DFT results

Q: What does HSE06 give for orthorhombic CrFBr<sub>2</sub> [Immm]?
A: The calculated E<sub>g</sub> is 2.42 eV.